## bilayer of α-In₂Se₃-type Al₂Te₃, top layer fourfold side down and bottom layer fourfold side up, sliding from AcBbA BcCaB to AcBbA CaAbC stacking, site letters run upward through the stack, cations lowercase and anions uppercase
rev-vdW-DF2 results
remark: the same calculation in r2SCAN+rVV10 missed its lab check; sensitive to the choice of valence shells
Frenkel–Kontorova soliton width for a shear wall: 4.04 nm

## a bilayer of MoSSe (S-Mo-Se from the bottom) on MoSSe (Se-Mo-S from the bottom) sliding from AbA BcB to AbA CaC stacking, under a vertical pressure of 2 GPa, sites lettered from the bottom, anions in capitals
DFT-LDA results
remark: the same calculation in r2SCAN+rVV10 missed its lab check
Frenkel–Kontorova soliton width for a shear wall: 2.63 nm

## α-In₂Se₃-prototype In₂S₃ bilayer (top layer fourfold side up, bottom layer fourfold side down) sliding from AbBcA BaCcB to AbBcA CbAaC, with -2% biaxial strain applied, stacking notation starts at the bottom, capitals mark anions
rev-vdW-DF2 results
remark: the same calculation in r2SCAN+rVV10 missed its lab check; a layer's own planes slip at some shifts, so it may keep its form only by symmetry
Frenkel–Kontorova soliton width for a shear wall: 3.50 nm

## a parallel bilayer of GaSe sliding from AbbA BccB to AbbA CaaC stacking, under a vertical pressure of 1 GPa, sites lettered from the bottom, anions in capitals
optB86b-vdW results
remark: the same calculation in r2SCAN+rVV10 missed its lab check; sensitive to the choice of valence shells
Frenkel–Kontorova soliton width for a shear wall: 3.32 nm